Computed values

NbZr2TiO8 (C2/m) was studied in DFT (r2SCAN) (remark: doubtful), where its density of states within about 0.4 eV of the Fermi level equals 0.269 states/eV per atom and its spin polarisation near the Fermi level equals 77.56 %.

In4AlSbPAs5 (Cm) was studied in DFT-PBEsol, where its mean distance from the Sb site to its 4 nearest neighbours equals 2.791 Å.